First-principles data

crystal, space group, theory, mean nearest-neighbour (NN) distance of bromine for a coordination number of 2 [Å]
InBrCl2, P1, HSE06+D3, 2.664
Hf4N4AtBr3, Fmm2, r²SCAN+D3(BJ), 2.739